Simulation summary

compound	case	theory	remark	energy of the segregated solute minus that of the solute on a substitutional site in bulk CuAl2 [eV]
Mg substituting for Al at the (101)[010] symmetric tilt grain boundary in θ-CuAl2	substituting on the most compressed Al site, one solute atom per 0.92 nm²	r2SCAN meta-GGA	not checked against measurements; a lower structure of the clean boundary exists	0.24